Al<sub>3</sub>NO<sub>3</sub> in R-3m, Ge-for-N substitution, 1 in every 4 substituted
functional: DFT (PBEsol)
unit cell dimension a: 5.714 Å
c-axis lattice parameter: 14.65 Å
average bond length at the dopant site (4 nearest neighbors): 2.256 Å
ΔV<sub>atom</sub>/V<sub>atom</sub>: 7.505 %